First-principles data

At the r2SCAN+rVV10 on r2SCAN geometries level, cobalt interstitial in amorphous Na2Si2O5 (charge +2, mean over cells) (remark: not checked against measurements; a learned potential made the glass; a lower path may be missing) shows a diffusion barrier for 10 Å of travel starting at the global-minimum site of 2.05 eV. According to r2SCAN, an O atom (bonded to 3 In and 1 Ga at 1.95 to 2.45 Å) in In-Ga-O in the amorphous phase (In:Ga at. ratio 3:1) (defect-free, quenched sample 7) (remark: such values missed their lab check; a learned potential made the glass) has a C_Q (e²qQ/h) of ¹⁷O of -1.92 MHz and an EFG asymmetry parameter η of 0.83. According to HSE06 on r2SCAN geometries, an O atom (bonded to 2 In and 2 Zn; 3.50 Å from the defect) at interstitial H (charge -1; as a hydroxyl; nearest metals Zn at 2.5 Å, Zn at 2.6 Å, Ga at 2.6 Å, Zn at 2.7 Å and Zn at 3.0 Å) in amorphous In-Ga-Zn-O (In:Ga:Zn = 5:1:6) (remark: such values missed their lab check; a learned potential made the glass; it may ionize in a larger cell; metals trap two of the electrons, and in HSE06 such forms are almost never as stable as charge +1; includes a lasting rearrangement of the glass) has a C_Q (e²qQ/h) of ¹⁷O of 5.04 MHz. At the HSE06-D3(BJ)//r2SCAN+rVV10 with a ωB97M-V cluster correction level, the reaction F* + H* → HF(g) (recombinative desorption) at two top atoms that face each other across a trough (Si-F and Ge-H) on otherwise H-passivated Si(110) surface (1.25 nm² cell) (remark: not checked against measurements) shows a ΔE_r to the adsorbed product state, prior to desorption of 2.88 eV. At the r2SCAN molecular dynamics level, one impact of a neutral 15 eV Ar atom on initially bare Si(100), with buckled dimers (p(2×2)), after adding 13.5 F per nm² (incident along the normal, aimed at a point 0.1 Å from the highest Si atom, on a line that passes 1.30 Å from F 0.8 Å above the top and 1.50 Å from F 0.6 Å above the top, slab at 0 K, depths below the host's highest atom, negative above it) (remark: the total energy wasn't well conserved; one trajectory, not a mean) shows a potential energy change at 75.4 fs of 8.56 eV, a potential energy change at 96.4 fs of 8.18 eV, a potential energy change at 117.4 fs of 8.12 eV, a potential energy change at 158.2 fs of 8.20 eV and a potential energy change at 280.3 fs of 6.07 eV. At the rev-vdW-DF2 level, HCOOH* dissociation to CHOH* + O* on O/Ru(10-15) with an initial coverage of 8.9 O atoms/nm² (1.35 nm² cell) (remark: the barrier may be too high, as the path starts above the reactants' lowest state; the layer rearranges into a higher form than its reference, and a lower one may exist; the search may have missed a lower arrangement of the layer) shows a stretched O-C bond length in the TS geometry (bond breaking) of 1.98 angstrom, a TS imaginary mode frequency with a frozen slab (absolute value) of 322 cm⁻¹, a q_Bader(ads) at the TS of -0.49 e and a zero-point energy contribution to the forward activation barrier of -0.06 eV. According to r2SCAN+rVV10 on rev-vdW-DF2 geometries, an ordered monolayer of the carboxylic acid C11H5F17O2 (R-COOH → RCOO* + ½ H2, R = 1H,1H,2H,2H-perfluorodecyl) on bare NiAl(110) (2.89 molecules per nm², 1 per cell) (remark: not checked against measurements) has a reaction energy per molecule relative to the uncoated surface and gas-phase molecules (negative = favorable) of -2.37 eV and a bare-surface work function Φ_0 of 4.88 eV. At the r2SCAN+rVV10//rev-vdW-DF2 level, MoBr4 adsorbed on Si-terminated Mo3Si(110) precovered with 8.9 Si per nm² (1.35 nm² cell) (remark: the same calculation in rev-vdW-DF2 missed its lab check on clean surfaces; an adsorbed state may be short-lived) shows an adsorption energy E_ads (negative = bound) of -2.61 eV. According to G0W0@ωB97X-D3(BJ)//ωB97X-D3(BJ), gaseous Ru(cod)(CO) (name: carbonyl(1,5-cyclooctadiene)ruthenium) (remark: not checked against measurements) has an electron binding energy of occupied level 7, numbered downward from the highest with degenerate levels taken together of 11.2 eV, an electron binding energy of occupied level 8, numbered downward from the highest with degenerate levels taken together of 11.5 eV, an electron binding energy of occupied level 9, numbered downward from the highest with degenerate levels taken together of 12.3 eV, an electron binding energy of occupied level 10, numbered downward from the highest with degenerate levels taken together of 12.7 eV, an electron binding energy of occupied level 11, numbered downward from the highest with degenerate levels taken together of 13.7 eV and an electron binding energy of occupied level 12, numbered downward from the highest with degenerate levels taken together of 14.3 eV. At the DD-PBE0 on HSE06 geometries level, Tc_Al in corundum (Al2O3) (charge +3, spin 1/2, about C1 symmetry, nucleus: Al with 6 O at 1.79 to 2.11 Å, 2.91 Å from the atom with the most spin) shows an aluminum-27 nuclear quadrupole coupling eQV_zz/h of -4.19 MHz and a Voronoi spin population of the atom of 0.005 electrons. At the r2SCAN ΔSCF level, an O atom (neighbours Ga at 1.83 Å (which has 4 O), Ga at 1.87 Å (4 O), Zn at 2.04 Å (5 O); 2.43 Å from the defect) at interstitial H (charge -1; as H on metal; nearest metals Ga at 1.5 Å, Zn at 2.2 Å, Ga at 2.7 Å, Ga at 3.0 Å and Ga at 3.3 Å) in Ga-Zn-O in the amorphous phase (Ga:Zn at. ratio 5:1) (remark: not checked against measurements; a learned potential made the glass; usually not the lowest form at this charge; includes a lasting rearrangement of the glass; without the cell's charged background, about 0.2 eV higher per unit of positive charge) shows a ΔBE(O 1s) relative to the O mean in the defect-free film of -0.21 eV. At the G0W0@ωB97X-D3(BJ)//ωB97X-D3(BJ) level, gaseous CrO2Cl2 (name: dichlorodioxochromium) (remark: not checked against measurements) shows an electron binding energy of occupied level 7, numbered downward from the highest with degenerate levels taken together of 14.8 eV, an electron binding energy of occupied level 8, numbered downward from the highest with degenerate levels taken together of 15.1 eV, an electron binding energy of occupied level 9, numbered downward from the highest with degenerate levels taken together of 15.4 eV, an electron binding energy of occupied level 10, numbered downward from the highest with degenerate levels taken together of 15.9 eV, an electron binding energy of occupied level 11, numbered downward from the highest with degenerate levels taken together of 16.1 eV and an electron binding energy of occupied level 12, numbered downward from the highest with degenerate levels taken together of 25.7 eV. According to r2SCAN with HSE06 band edges, Pt on Te's site in α-TeO2 in P41212 (in the growth that favours it most, with chemical potentials relative to the elements of 0 eV for Pt and -0.97 eV for Te) (remark: the defect may not keep this charge in a larger cell; not checked against measurements) has a defect formation energy at the valence band maximum (q = +4) of 2.10 eV. According to LAK on r2SCAN geometries, an O atom (bonded to 2 In and 2 Zn; to 1 In and 2 Zn without the defect; 2.53 Å from the defect) at an O vacancy with one H 2.2 Å away (charge -1; as H on metal; the missing O was bonded to 1 In, 1 Ga and 2 Zn; the metals nearest to the vacant site are Ga at 1.7 Å, Zn at 1.8 Å, Zn at 2.3 Å, In at 2.4 Å and Zn at 2.9 Å) in amorphous InGaZnO4 cooled from the melt at 3 K/ps (remark: such values missed their lab check; a learned potential made the glass; metals trap two of the electrons, and in HSE06 such forms are almost never as stable as charge +1) has a C_Q (e²qQ/h) of ¹⁷O of -3.24 MHz. At the rev-vdW-DF2 with spin-orbit coupling level, monolayer SnS2 on a polar monolayer of CuGaP2Se6 (√3×√3 on 1×1 cells, rotated by 30°, the polar layer strained to fit, the polar layer's dipole towards SnS2, which lies on its side with the Cu) (remark: not checked against measurements) shows a valence band offset (SnS2 VBM minus polar-layer VBM) of -1.161 eV, a SnS2 VBM vs. vacuum below the polar layer of -6.978 eV, an E_CBM(SnS2) − E_CBM(polar layer) of -0.278 eV and a vacuum-aligned CBM of SnS2 (vacuum reference below the polar layer) of -5.423 eV. According to HSE06, Cl_i in rhombohedral perovskite LaAlO3 (remark: the guest may have taken a host atom's site) has a shortest Cl–Al bond length, q = +2 of 2.22 angstrom, a shortest Cl–Al bond length, q = +1 of 2.22 angstrom and a shortest Cl–Al bond length, q = -1 of 2.21 angstrom. At the PBEsol level, structurally amorphous Ru36Mo54N10 (melt-quenched) (remark: a learned potential made the glass) shows a minimum N–N interatomic distance of 2.55 angstrom, a shortest N–Ru nearest-neighbor distance of 1.97 angstrom, a shortest N–Mo nearest-neighbor distance of 1.96 angstrom, a minimum Ru–Ru interatomic distance of 2.42 angstrom, a shortest Ru–Mo nearest-neighbor distance of 2.33 angstrom and a minimum Mo–Mo interatomic distance of 2.38 angstrom. According to r2SCAN, Y_Hf–B_Si in HfSiO4 in #141 (charge 0) has a mean Bader charge on 2 O atoms at 3.0 Å from the defect centre of -1.51 e, a Bader charge of one O atom 3.9 Å from the defect center of -1.50 e, a Bader charge of one Hf atom 3.9 Å from the defect center of 2.73 e, a Bader charge of one O atom 4.1 Å from the defect center of -1.50 e, a Bader charge of one Si atom 4.3 Å from the defect center of 3.19 e and a Bader charge of one O atom 4.7 Å from the defect center of -1.48 e. At the TASK level, an Al vacancy near the interface of Si3N4 on the polar faces of Al0.25Ga0.75N (3.2 Å into the Al0.25Ga0.75N from interface 1, the metal face, (0001), of Al0.25Ga0.75N against Si3N4, at a site bonded to 4 N) (remark: one site in one model; a nearby site is lower; a lower state of another sort isn't counted; the defect moves or rebonds away from this site; the same calculation in HSE06 missed its lab check) shows a Hubbard U of the defect level, U_eff, with q = -2 as the middle charge state of 0.44 eV. At the r2SCAN on r2SCAN+rVV10 geometries level, one triplet O2 molecule in TiO2 in non-crystalline form (at one cell's lowest site, centred 1.81 Å from the nearest atom of the undisturbed glass, closest contact O to O 2.44 Å) (remark: not checked against measurements; a learned potential made the glass; bonds of the glass change; the search can miss sites where the gas takes an electron or reacts) shows an E_sol (vs. free gas, < 0 if bound) of 0.84 eV. According to PBEsol, Al3Sc in #221 (L12 structure, under a constant hydrostatic pressure of 8 GPa, in tension along [100], other stresses relaxed, stress and strain counted from the hydrostatic state) has a Cauchy stress at 1% tensile strain of 2.19 GPa, a Cauchy stress at 2.5% tensile strain of 5.34 GPa, a Cauchy stress at 5% tensile strain of 10.1 GPa, a Cauchy stress at 7.5% tensile strain of 14.0 GPa, a Cauchy stress at 10% tensile strain of 17.2 GPa and a Cauchy stress at 12.5% tensile strain of 19.0 GPa. At the HSE06 level, Si on Hf's site next to interstitial Cu in monoclinic HfO2 in P21/c (charge 0, spin 1/2, about C1 symmetry, nucleus: Cu with 5 O at 2.02 to 2.23 Å, 1 Si at 2.16 Å and 2 Hf at 2.71 to 2.81 Å, part of the defect and with the most spin) (remark: not checked against measurements) shows a nuclear quadrupole coupling constant e²qQ/h of ⁶³Cu of -58.2 MHz and an EFG asymmetry parameter η of 0.25. At the PBEsol level, rock-salt CaO with 4 Mg for Ca in 16 formula units (one quasi-random cell, stress-free, space group Cm) (remark: not checked against measurements) shows a calculated bandgap energy of 3.91 eV. According to r2SCAN molecular dynamics, the B PKA in BN in #216 (bonded to 4 N, 184-atom cell at 0 K, kicked about 3° off [-1-1-1], 68° from pointing at a bonded neighbour, on a line that passes 0.2 Å from the N atom 4.7 Å ahead) has a maximum kinetic energy of any atom other than the PKA at a recoil energy of 61.6 eV of 26.7 eV.